Q: What does r2SCAN+U give for Ba2ScPuO6 (Fm-3m)?
A: The formation energy from the elements is -3.4 eV per atom.

Task: estimate the r2SCAN+rVV10 result for monoclinic C10H16CdN6NiO2 (C2/c).
Answer: K/G 3.17, speed of longitudinal sound waves 3.63 km/s, transverse acoustic velocity 1.71 km/s, mean sound velocity v_m 1.93 km/s, T_D 264 K and κ_min 0.83 W/(m·K)

Q: What does r2SCAN give for Ca3Ni6PtB2 (R-3m)?
A: The optical dielectric constant (real part, 633 nm) is -5.9 and the imaginary part of the dielectric function at 633 nm is 16.

Task: estimate the r2SCAN+U result for monoclinic NbMnLaSrO6 (Pc).
Answer: elastic stiffness C44 81.8 GPa, elastic stiffness C55 73.8 GPa, elastic stiffness C66 55.0 GPa, elastic stiffness C15 1.4 GPa, elastic stiffness C25 -4.0 GPa and elastic stiffness C35 4.9 GPa

Q: What does r2SCAN give for orthorhombic AgGe2SiAs4 (Fmm2)?
A: The shear modulus is 25.6 GPa, the modulus of elasticity is 67.1 GPa, the Poisson coefficient is 0.31, the density is 5.17 g/cm3, the inverse volume compressibility is 54.3 GPa and the A^U is 1.1.

Task: estimate the r2SCAN+U result for Zn2MnTaO6 (P1).
Answer: bulk modulus K 179 GPa

Task: estimate the r2SCAN result for tetragonal Cd8Sr3Ge4 (I4/mmm).
Answer: bulk modulus K 53 GPa

Task: estimate the r2SCAN result for Sc2Mg3Ag3 (R3m).
Answer: closest Mg–Ag contact distance 2.80 Å, closest Sc–Ag contact distance 2.85 Å and shortest Mg–Mg bond length 2.96 Å

Q: What does r2SCAN give for orthorhombic AuHfSi (Cmcm)?
A: The formation energy from the elements is -0.5 eV per atom.

Task: estimate the r2SCAN result for monoclinic AgPt2Ca2 (C2/c).
Answer: 5d-projected electron count per Pt site in the occupied bands 9.4, barycentre of the filled part of the Pt 5d band referenced to the Fermi energy -2.81 eV, 4d-projected electron count per Ag site in the occupied bands 9.9 and barycentre of the filled part of the Ag 4d band referenced to the Fermi energy -4.89 eV

Task: estimate the r2SCAN+U result for tetragonal FeCoSr2O6 (I4/mmm).
Answer: CIELAB lightness 67, CIELAB a* -1, b* 0.00 and C* 1

Q: What does r2SCAN give for CsTlSc2S4 (P-6m2)?
A: The electric field gradient V_zz at Cs is -22.0 ×10²¹ V/m², the (V_xx − V_yy)/V_zz at the Cs site is 0.00, the modulus of the cesium nuclear quadrupole coupling e²Qq/h is 1.82 MHz, the highest nuclear quadrupole resonance frequency of cesium is 0.391 MHz, the electric field gradient V_zz at Tl is -9.53 ×10²¹ V/m² and the (V_xx − V_yy)/V_zz at the Tl site is 0.00.

Q: What does r2SCAN give for orthorhombic ZnIr2Sc3 (Cmmm)?
A: The average Bader volume of Sc is 10.2 Å3, the average Bader volume of Ir is 26.0 Å3 and the average Bader volume of Zn is 19.8 Å3.

Task: estimate the r2SCAN result for Y4N2S3 (C2/m).
Answer: average QTAIM charge of Y 2.01 e, average QTAIM charge of N -1.84 e and average QTAIM charge of S -1.45 e

Q: What does r2SCAN+U+rVV10 give for Cs2MnCl4 (P21/m)?
A: The mean Mn spin magnetic moment including the spin polarization it induces is 5 Bohr magnetons.

Task: estimate the r2SCAN result for tetragonal CeSr2N2Cl2 (I4/mmm).
Answer: energy above the convex hull 67 meV/atom, cohesive energy E_c 4.77 eV per atom and density 4.46 g/cm3

Q: What does r2SCAN give for orthorhombic AuNi3N (Pmmm)?
A: The 3d-projected electron count per Ni site in the occupied bands is 8.7, the barycentre of the filled part of the Ni 3d band referenced to the Fermi energy is -1.83 eV, the 5d-projected electron count per Au site in the occupied bands is 9.7, the barycentre of the filled part of the Au 5d band referenced to the Fermi energy is -4.56 eV, the 2p-projected electron count per N site in the occupied bands is 4.2 and the barycentre of the filled part of the N 2p band referenced to the Fermi energy is -6.85 eV.

Q: What does r2SCAN give for tetragonal Al3Pd2Ru (P4/mmm)?
A: The Ru-4d N(E_F) per eV per Ru atom is 0.31, the Pd-4d N(E_F) per eV per Pd atom is 0.18 and the Al-3p N(E_F) per eV per Al atom is 0.21.

Q: What does r2SCAN give for cubic Rh5InS8 (F-43m)?
A: The CIELAB lightness is 70, the CIELAB a* is 3, the b* is 1 and the C* is 3.

Task: estimate the r2SCAN result for orthorhombic IrNiVNb (Pmmm).
Answer: average Bader volume of Nb 13.0 Å3, average Bader volume of V 10.0 Å3, average Bader volume of Ni 12.7 Å3 and average Bader volume of Ir 19.8 Å3

Task: estimate the r2SCAN shifted to the HSE06 gap result for monoclinic NpTh2Rb3N6 (C2/m).
Answer: long-wavelength refractive index 2.42, ε_inf 5.84, index of refraction at 589 nm 2.61, long-wavelength birefringence 0.376, double refraction for 589 nm light 0.484 and direct optical absorption onset E_onset at 1 μm⁻¹ 2.56 eV

Q: What does r2SCAN give for tetragonal Sn3Ni12V (P4/mmm)?
A: The bulk modulus K is 197 GPa.

Task: estimate the r2SCAN+rVV10 result for tetragonal Zn2CdMgSe4 (I-42m).
Answer: elastic stiffness C11 74.4 GPa, elastic stiffness C12 50.7 GPa, elastic stiffness C13 50.9 GPa, elastic stiffness C33 79.9 GPa, elastic stiffness C44 28.6 GPa and elastic stiffness C66 31.6 GPa

Q: What does r2SCAN give for orthorhombic InZn6Ag (Pmm2)?
A: The DOS(E_F) is 0.25 per eV per atom.

Task: estimate the r2SCAN result for tetragonal Cu6CaAs2 (P4/mmm).
Answer: interband part of Im ε(ω) at a photon energy of 0.5 eV 26, interband part of Im ε(ω) at a photon energy of 0.75 eV 29, interband part of Im ε(ω) at a photon energy of 1 eV 24, interband part of Im ε(ω) at a photon energy of 1.25 eV 25, interband part of Im ε(ω) at a photon energy of 1.5 eV 17 and interband part of Im ε(ω) at a photon energy of 2 eV 12

Task: estimate the r2SCAN result for HfTi4Ir5 (P4/mmm).
Answer: bandgap calculated with spin–orbit coupling (SOC) 0.00 eV

Task: estimate the r2SCAN+rVV10 shifted to the HSE06 gap result for trigonal Ga2FeS4.
Answer: long-wavelength refractive index 2.58, ε_inf 6.66, index of refraction at 589 nm 2.29, long-wavelength birefringence 0.033, double refraction for 589 nm light 0.927 and direct optical absorption onset E_onset at 1 μm⁻¹ 1.90 eV

Task: estimate the r2SCAN+rVV10 result for TlPbErCl6 (P-31c) (remark: 4f levels left out).
Answer: energy above the convex hull 48 meV/atom, density 4.56 g/cm3 and formation enthalpy with spin-orbit coupling -1.885 eV per atom

Task: estimate the r2SCAN+rVV10 result for monoclinic MoTa4Se10 (Cm).
Answer: average Bader volume of Ta 13.7 Å3, average Bader volume of Mo 14.7 Å3 and average Bader volume of Se 25.9 Å3

Q: What does r2SCAN+rVV10 shifted to the HSE06 gap give for triclinic NbSe2ICl (P-1)?
A: The long-wavelength refractive index is 2.66, the ε_inf is 7.10, the index of refraction at 589 nm is 2.96, the long-wavelength birefringence is 0.285, the double refraction for 589 nm light is 0.410 and the direct optical absorption onset E_onset at 1 μm⁻¹ is 2.00 eV.

Q: What does r2SCAN+U give for hexagonal RhFe2Ba3O9 (P63mc)?
A: The closest Fe–O contact distance is 1.91 Å, the closest Rh–O contact distance is 1.94 Å and the closest Ba–O contact distance is 2.83 Å.

Q: What does r2SCAN give for trigonal PaS2O8I (P-3m1)?
A: The formation energy from the elements is -1.8 eV per atom.